Computed values

r²SCAN run on Th₂GeON [P3m1, #156] finished: mean atomic volume = 20.4 Å³ per atom
the learned potential PET-OMATPES, at its own relaxed structure and not DFT's run on ZrTiCoSb₂ [R3m, #160] finished: equilibrium volume predicted by a machine-learned interatomic potential = 20.11 Å³ per atom, E_f (MLIP energies, MLIP-relaxed geometries) = -0.610 eV/atom, machine-learned force field energy above the hull of competing phases at MLFF-optimised geometries = 127 meV per atom
r2SCAN, of the electrons alone run on K₂SiO₃ [Cmcm, #63] finished: index of refraction (n) = 1.547, birefringence δ = 0.020; vs experiment: K2SiO3 (phase not stated): refractive index 1.528 (at 589 nm, greatest principal value, 298 K)
PBEsol, Reuss's bound at 300 K run on Li₃BrCl₂ [P3̄m1, #164] finished: Reuss-averaged bulk modulus at 300 K (PBEsol) = 27 GPa